Simulation summary

V11Co (space group Immm) was studied in r2SCAN, where its second-order elastic constant C11 equals 259 GPa, its second-order elastic constant C12 equals 120 GPa, its second-order elastic constant C13 equals 192 GPa, its second-order elastic constant C22 equals 298 GPa, its second-order elastic constant C23 equals 138 GPa and its second-order elastic constant C33 equals 236 GPa.
Cu2 In1 Zr1 (space group No. 194) was studied in r2SCAN, where its second-order elastic constant C11 equals 211 GPa, its second-order elastic constant C12 equals 99.9 GPa, its second-order elastic constant C13 equals 79.4 GPa, its second-order elastic constant C33 equals 209 GPa and its second-order elastic constant C44 equals 60.9 GPa.
Within r2SCAN, Mo1 Pt4 V1 (space group No. 47) is found to have a second-order elastic constant C44 of 171 GPa, a second-order elastic constant C55 of 88.9 GPa and a second-order elastic constant C66 of 172 GPa.
Within r2SCAN, Pt2InGe2 (space group C2/m) is found to have a second-order elastic constant C11 of 143 GPa, a second-order elastic constant C12 of 89.3 GPa, a second-order elastic constant C13 of 98.0 GPa, a second-order elastic constant C22 of 262 GPa, a second-order elastic constant C23 of 72.9 GPa and a second-order elastic constant C33 of 201 GPa.
Within r2SCAN, MnP-type PdGe is found to have a second-order elastic constant C11 of 199 GPa, a second-order elastic constant C12 of 122 GPa, a second-order elastic constant C13 of 99.7 GPa, a second-order elastic constant C22 of 157 GPa, a second-order elastic constant C23 of 121 GPa and a second-order elastic constant C33 of 195 GPa.
Fe5 Ga2 Mn5 (space group No. 12) was studied in r2SCAN, where its second-order elastic constant C46 equals 4.7 GPa.
Within r2SCAN+rVV10, Ba1 Bi2 (space group No. 11) is found to have a second-order elastic constant C11 of 54.3 GPa, a second-order elastic constant C12 of 25.1 GPa, a second-order elastic constant C13 of 21.4 GPa, a second-order elastic constant C22 of 64.0 GPa, a second-order elastic constant C23 of 20.0 GPa and a second-order elastic constant C33 of 39.8 GPa.
Within r2SCAN, Ir7Zn5B3 (space group Pmma) is found to have a second-order elastic constant C44 of 87.7 GPa, a second-order elastic constant C55 of 75.6 GPa and a second-order elastic constant C66 of 88.0 GPa.
Within r2SCAN, Cu1 F1 O3 V1 (space group No. 2) is found to have a second-order elastic constant C45 of -15.6 GPa, a second-order elastic constant C46 of 1.8 GPa and a second-order elastic constant C56 of -1.9 GPa.
Within r2SCAN, ZrCrCo (space group Amm2) is found to have a second-order elastic constant C44 of 38.4 GPa, a second-order elastic constant C55 of 49.0 GPa and a second-order elastic constant C66 of 50.2 GPa.
Within r2SCAN, O6 Pd1 Se2 Sr1 (space group No. 15) is found to have a second-order elastic constant C44 of 44.9 GPa, a second-order elastic constant C55 of 19.9 GPa, a second-order elastic constant C66 of 9.6 GPa, a second-order elastic constant C15 of 3.3 GPa, a second-order elastic constant C25 of 9.3 GPa and a second-order elastic constant C35 of 12.8 GPa.
Ag2 S4 W1 (space group No. 111) was studied in r2SCAN+rVV10, where its second-order elastic constant C11 equals 73.2 GPa, its second-order elastic constant C12 equals 8.4 GPa, its second-order elastic constant C13 equals 5.4 GPa, its second-order elastic constant C33 equals 24.1 GPa, its second-order elastic constant C44 equals 4.9 GPa and its second-order elastic constant C66 equals 6.0 GPa.